Calculated properties

We ran DFT (r2SCAN) on a Si vacancy near the HfSiO4/Si(001) interface (in Si, d = 4.6 Å from interface 1 (top Si(001) face/HfSiO4), site CN = 4 (Si)) (remark: one site in one model; one charge is only metastable; a nearby site is lower; a lower state of another sort isn't counted; not converged with the cell's size; the same calculation in HSE06 missed its lab check) and found that its trap energy E_T − E_V for the +2/+1 transition, referenced to the Si valence band is -0.28 eV, its trap energy E_T − E_V for the +1/0 transition, referenced to the Si valence band is -0.05 eV and its trap energy E_T − E_V for the -1/-2 transition, referenced to the Si valence band is 0.82 eV.